Compound; Space group; Theory; Remark; Result
Cd₆Te₃S₂Se; Cm; PET-OMat-S (machine-learned potential); -; "shear modulus (Hill average) 14.16 GPa; Young's modulus (Hill average) 38.11 GPa; highest zone-centre vibration of the computed cell 251.8 cm⁻¹; energy of mixing from Cd6S5Se and Cd6Te5Se in the Cm structure 17.35 meV/atom; Poisson's ratio (Hill average) 0.345; longitudinal speed of sound in a polycrystal 3.376 km/s"
Ca₆SeTe₄S; C2/m; PET-OMat-S (machine-learned potential); -; "shear modulus (Hill average) 26.04 GPa; Young's modulus (Hill average) 64.48 GPa; highest zone-centre vibration of the computed cell 232.3 cm⁻¹; energy of mixing from Ca6SeTe5 and Ca6SeS5 in the C2/m structure 24.84 meV/atom; Poisson's ratio (Hill average) 0.238; longitudinal speed of sound in a polycrystal 4.372 km/s"
cadmium zinc telluride (CdZn₄Te₅); I4̄; bond-order (force field); -; "shear modulus (Hill average) 20.76 GPa; Young's modulus (Hill average) 54.90 GPa; elastic constant C11 75.54 GPa; elastic constant C12 37.53 GPa; elastic constant C13 41.41 GPa; elastic constant C33 71.43 GPa"
V-Pd-Cu-Ag compound V₃Pd₆Cu₂Ag; Cmmm; PET-MAD-S 1.6 (machine-learned potential); -; "shear modulus (Hill average) 64.67 GPa; Young's modulus (Hill average) 169.1 GPa; highest zone-centre vibration of the computed cell 265.4 cm⁻¹; energy of mixing from VPd2Ag and VPd2Cu in the P4/mmm structure 11.59 meV/atom; Poisson's ratio (Hill average) 0.307; longitudinal speed of sound in a polycrystal 4.819 km/s"
Ca2MoO5; C2; PBEsol; -; "shear modulus (Hill average) 30.35 GPa; Young's modulus (Hill average) 80.78 GPa; Poisson's ratio (Hill average) 0.331; longitudinal speed of sound in a polycrystal 5.779 km/s; transverse speed of sound in a polycrystal 2.906 km/s"
potassium silver antimonide (K₂AgSb); Cmcm; SevenNet-l3i5 (machine-learned potential); -; "shear modulus (Hill average) 7.22 GPa; Young's modulus (Hill average) 18.84 GPa; Poisson's ratio (Hill average) 0.305; longitudinal speed of sound in a polycrystal 2.666 km/s; transverse speed of sound in a polycrystal 1.412 km/s; elastic Debye temperature 143.2 K"
Ta-Mo-Ir-Co compound Ta₃MoIr₈Co₄; Cm; MACE-MPA-0 (machine-learned potential); -; "shear modulus (Hill average) 146.2 GPa; Young's modulus (Hill average) 379.4 GPa; highest zone-centre vibration of the computed cell 219.8 cm⁻¹; energy of mixing from TaIr2Co and MoIr2Co in the Ama2 structure 6.806 meV/atom; Poisson's ratio (Hill average) 0.298; longitudinal speed of sound in a polycrystal 5.345 km/s"
Ag2MnSiS4; I-42m; SevenNet-0 (machine-learned potential); -; "shear modulus (Hill average) 10.95 GPa; Young's modulus (Hill average) 30.62 GPa; elastic constant C11 56.27 GPa; elastic constant C12 43.21 GPa; elastic constant C13 45.59 GPa; elastic constant C33 75.15 GPa"
Zr-Nb-Zn compound Zr₄NbZn₃; P4/mmm; SevenNet-0 (machine-learned potential); doubtful: it relaxed to a cell whose proportions differ from the given one's by over 8%; "shear modulus (Hill average) 10.63 GPa; Young's modulus (Hill average) 30.79 GPa; elastic constant C11 105.2 GPa; elastic constant C12 98.79 GPa; elastic constant C13 94.41 GPa; elastic constant C33 101.4 GPa"
barium magnesium bismuth hydride (BaMgBiH); P3m1; PET-OMAD-S (machine-learned potential); -; "shear modulus (Hill average) 17.46 GPa; Young's modulus (Hill average) 43.57 GPa; elastic constant C11 65.32 GPa; elastic constant C12 26.19 GPa; elastic constant C13 17.24 GPa; elastic constant C33 30.23 GPa"
Sr-Ca-Pt-Al compound SrCaPtAl; R3m; MACE-MPA-0 (machine-learned potential); -; "shear modulus (Hill average) 11.64 GPa; Young's modulus (Hill average) 30.54 GPa; elastic constant C11 54.39 GPa; elastic constant C12 30.55 GPa; elastic constant C13 15.30 GPa; elastic constant C33 30.50 GPa"
ruthenium oxide (Ru₂O₅); C2/m; MACE-MPA-0 (machine-learned potential); -; "shear modulus (Hill average) 27.33 GPa; Young's modulus (Hill average) 74.41 GPa; Poisson's ratio (Hill average) 0.361; longitudinal speed of sound in a polycrystal 5.010 km/s; transverse speed of sound in a polycrystal 2.336 km/s; elastic Debye temperature 330.0 K"
Nb-Mo-Ru compound Nb₃MoRu₂; Cmmm; PET-OMat-S (machine-learned potential); -; "shear modulus (Hill average) 83.33 GPa; Young's modulus (Hill average) 222.3 GPa; Poisson's ratio (Hill average) 0.334; longitudinal speed of sound in a polycrystal 5.851 km/s; transverse speed of sound in a polycrystal 2.921 km/s; elastic Debye temperature 384.4 K"
Nb-W-Pt-Al compound NbWPtAl₃; R3m; PBEsol; -; "shear modulus (Hill average) 124.0 GPa; Young's modulus (Hill average) 306.9 GPa; energy of mixing from W2PtAl3 and Nb2PtAl3 in the R-3m structure -29.98 meV/atom; Poisson's ratio (Hill average) 0.238; longitudinal speed of sound in a polycrystal 5.935 km/s; transverse speed of sound in a polycrystal 3.481 km/s"
Hf3ScZn2Al6; R3m; PET-OMAD-S (machine-learned potential); -; "shear modulus (Hill average) 80.06 GPa; Young's modulus (Hill average) 192.4 GPa; highest zone-centre vibration of the computed cell 465.2 cm⁻¹; energy of mixing from Sc2ZnAl3 and Hf2ZnAl3 in the R-3m structure 7.844 meV/atom; Poisson's ratio (Hill average) 0.201; longitudinal speed of sound in a polycrystal 5.448 km/s"
CrRu5; Cm; PET-OMat-S (machine-learned potential); -; "shear modulus (Hill average) 154.6 GPa; Young's modulus (Hill average) 391.1 GPa; Poisson's ratio (Hill average) 0.265; longitudinal speed of sound in a polycrystal 6.496 km/s; transverse speed of sound in a polycrystal 3.673 km/s; elastic Debye temperature 511.3 K"